{"formula": "single-layer MoS2 loaded with 2.9 nm⁻² of added F", "case": "recoil ejection of S2MoF3 from the surface, S2MoF3 launched as a whole with 4.113 eV along the outward normal, its S having 2 bonds to surface Mo and lying 3.93 Å below the outermost atom, 1.40 nm² surface cell, T = 0 K, single trajectory", "xc": "r²SCAN molecular dynamics", "maximum attractive force on the departing S2MoF3 [eV/Å]": 2.28, "increase in S2MoF3 height at maximum force F_max [Å]": 0.980, "polar emission angle of S2MoF3 on clearing the surface [degrees]": 13, "parallel kinetic energy E∥ of S2MoF3 on clearing the surface [eV]": 0.03, "kinetic energy of S2MoF3 in its center-of-mass frame as it clears the surface [eV]": 0.29, "substrate kinetic energy as S2MoF3 escapes from the surface [eV]": 0.58}